TaCu3Al2 in P4/mmm, No. 123 was studied in DFT-LDA, where its average volume per atom equals 13.0 A^3/atom. Within TASK, MgThN2 in Pmmn is found to have a hole conductivity effective mass (directional harmonic mean) of 1.206 mₑ.